- CaZrO3 (calcium zirconate) (R-3, #148): MACE-MPA-0 (machine-learned potential) wavenumber of the lowest-lying optical phonon at the Brillouin zone centre (negative if imaginary) 149.3 cm⁻¹
- Ni3Al (I4/mmm): MACE-MPA-0 (machine-learned potential) (remark: without LO-TO splitting) maximum zone-center phonon frequency (no LO-TO splitting) 306 cm⁻¹
- Zn3PdN (Pm-3m, #221), cell parameters taken from PdCu3N: GGA-PBEsol theoretical E_gap 0.00 eV
- RbCs3Fr2H6 (Cm, #8): HISS theoretical E_gap 3.46 eV